DFT results

With GGA-PBEsol, we obtain for Fe₈PtNi₃ in P3̄m1 a volume of 12 Å³ per atom.